First-principles data

hybrid DFT (HSE06) run on YSn3N4 (space group P63/mmc, No. 194) (remark: without LO-TO splitting) finished: top zone-centre optical mode = 635 cm-1
Stillinger-Weber (force field) run on Hg3ZnS2Te2 (space group P3m1) (remark: without LO-TO splitting) finished: top zone-centre optical mode = 396 cm-1